With PET-OMat-S (machine-learned potential), we obtain for KICl2 in R-3m a formation energy per atom of -1.22 eV per atom.